Benchmark for Tm3Ni13B2 (P6/mmm)

Lattice constant a. Calculations give 4.898 Å with DFT (PBE). Measurements give 4.92 Å (298 K) and 4.925 Å (298 K).

Lattice constant c. Calculations give 10.87 Å with DFT (PBE). In the lab it is 10.865 Å (298 K) and 10.933 Å (298 K).